First-principles data

Formula & Symmetry & System & Functional & Remark & Result \\
\hline
V-Cr-Mn compound V4CrMn & P4/mmm & neutral Mn-on-vanadium antisite (next to 1 Cr, 4 Mn and 9 V), 24-atom host supercell, chemical potentials taken from the elemental phases & MACE-MPA-0 (machine-learned potential) & - & formation energy 0.11 eV \\
strontium calcium copper phosphide (SrCaCu2P2) & P-3m1 & - & optPBE-vdW & - & calculated band gap 0.00 eV \\
BaUTe4 & C2/m & (100) surface, 12.3 Å film & DFT-PBEsol & - & density of states within about 0.2 eV of the Fermi level 1.237 states/eV per atom; spin polarisation near the Fermi level 89.51 % \\
titanium tantalum silicide (Ti5Ta5Si6) & Amm2 & neutral Ta vacancy (next to 5 Si, 4 Ta and 6 Ti), 32-atom host supercell, chemical potentials taken from the elemental phases & r2SCAN+SOC & doubtful: it includes the strain energy of another functional's geometry & formation energy 3.07 eV \\
(110) MnP-type platinum monogermanide surface & - & 6.2 Å thick & DFT-r2SCAN & - & surface energy 1.28 J/m² \\
YWO4 & C2/c & neutral W vacancy, 24-atom cell, from the pure elements & DFT-HSE06 & doubtful: it includes the strain energy of another functional's geometry & formation energy 5.43 eV \\
Cs6AgAuO2 & P-6m2 & - & vdW-DF-cx & - & formation energy -0.91 eV per atom \\
CoPt2Ni4 & R3m & (11-20) surface, 5.2 Å film & r2SCAN+rVV10 & - & density of states within about 0.2 eV of the Fermi level 0.801 states/eV per atom; spin polarisation near the Fermi level -53.02 %; largest spin moment on one atom 2.161 μB \\
rubidium tin chloride (RbSn2Cl5) & I4/mcm & - & MACE-MPA-0 (machine-learned potential) & - & formation energy -1.40 eV per atom \\
V-Co-Pd compound V2CoPd & P4/mmm & (110) surface plane, 7.4 Å thick & DFT (LDA) & doubtful: it includes the strain energy of another functional's geometry & surface energy 2.72 J/m² \\
Rh-Pt-Cu compound RhPt2Cu5 & I4/mmm & - & r2SCAN+rVV10 & - & density of states within about 0.4 eV of the Fermi level 0.777 states/eV per atom \\
Au-Ag-Ga compound Au8Ag3Ga2 & Cmmm & (110) surface plane, 7.0 Å thick & DFT-r2SCAN & doubtful & work function 4.69 eV \\
Sc-Pt-Ag-Zn compound Sc4Pt2AgZn & R-3m & (11-20) surface plane, 11.6 Å thick & optPBE-vdW & doubtful: it includes the strain energy of another functional's geometry & surface energy 1.25 J/m² \\
tantalum molybdenum selenide (TaMo3Se8) & Pm & 2D sheet, 1 monolayer & r2SCAN+rVV10 & - & cleavage energy 0.40 J/m² \\
indium nickel antimonide (InNiSb) & F-43m & (110) surface plane, 10.9 Å thick & DFT-r2SCAN & - & surface energy 0.67 J/m² \\
Nb-V-Co compound NbVCo2 & P4/mmm & Co-site Fe, substituted fraction x = 1/16 & DFT-PBEsol & doubtful & lattice constant a 2.775 Å; lattice constant c 6.511 Å; mean distance from the doped site to its 4 nearest neighbours 2.347 Å; change in volume per atom -0.032 % \\
ordered Cs0.5Li0.5I & Immm & - & DFT-r2SCAN & - & lattice constant a 4.739 Å; lattice constant b 8.317 Å; lattice constant c 17.46 Å \\
Mo2VReS8 & Imm2 & - & rVV10 & - & volume 18.2 Å³ per atom \\
Zr3Al2O & P4132 & (001) surface, 5.5 Å film & DFT-PBEsol & - & electron affinity 3.46 eV \\
zirconium tin sulfide (ZrSn4S10) & - & S-site Cl (site 2 of 5) in a sheet, substituted fraction x = 1/20 & DFT-r2SCAN & - & lattice constant a 3.669 Å; lattice constant b 16.23 Å; height between the outermost atoms 3.103 Å; mean distance from the doped site to its 3 nearest neighbours 2.783 Å; change in area per atom 0.912 % \\
(010) Mg2Zn3S4Se surface & Cm & 3.9 Å thick & DFT-r2SCAN & - & surface energy 0.47 J/m² \\
V4AuCuC2 & P-6m2 & Pt substituting for Cu, 1 in 4 & DFT-r2SCAN & - & density of states within about 0.4 eV of the Fermi level 0.611 states/eV per atom \\
calcium nickel silicide (CaNiSi3) & I4mm & (100) surface plane, 8.1 Å thick & DFT-PBEsol & - & calculated band gap 0.00 eV \\
(10-10) cadmium oxide surface & P6_3/m & 19.7 Å thick & DFT-HSE06 & - & ionization potential 5.66 eV \\
manganese gallium germanide (MnGaGe) & P4/nmm & Mn-site Zr, 12.5% Zr doping & DFT-r2SCAN & - & density of states within about 0.4 eV of the Fermi level 0.453 states/eV per atom; spin polarisation near the Fermi level -15.87 %; net spin moment of the cell 21.85 μB; largest spin moment on one atom 3.409 μB \\
ScSbO4 & I4_1md & neutral Sb vacancy, 24-atom host supercell, chemical potentials taken from the elemental phases & MS-B86bl & doubtful: it includes the strain energy of another functional's geometry & formation energy 11.73 eV \\
Zr6PdIn & Pm-3 & - & r2SCAN-L & - & density of states within about 0.4 eV of the Fermi level 1.081 states/eV per atom \\
lanthanum aluminum germanide (La8Al2Ge) & C2/m & (100) surface plane, 8.8 Å thick & DFT-r2SCAN & - & mean distance to the nearest neighbour 3.126 Å; distance between the film's outermost nuclei 7.596 Å; shortest distance between two atoms 3.077 Å \\
calcium tin bromide (CaSn2Br6) & C2/m & - & rVV10 & doubtful & hole mass (harmonic mean over directions) 0.862 m_e \\
V-Pt compound V11Pt & Immm & - & DFT-r2SCAN & - & lattice constant a 4.272 Å; lattice constant b 5.980 Å; lattice constant c 12.49 Å; density 7.859 g/cm³; mean distance to the nearest neighbour 2.520 Å; shortest distance between two atoms 2.496 Å \\
ScPd5As & P4/mmm & Si substituting for As, 1 in 4 & DFT-PBEsol & - & substitution energy -0.96 eV \\
CsAgTeS3 & P2_1/c & - & DFT-PBEsol & without LO-TO splitting & highest zone-center phonon frequency 352 cm⁻¹ \\